{"compound": "triclinic Fe15GdInO48Si15", "space_group": "P1, #1", "method": "r2SCAN+U", "volume [Å³/atom]": 11.2}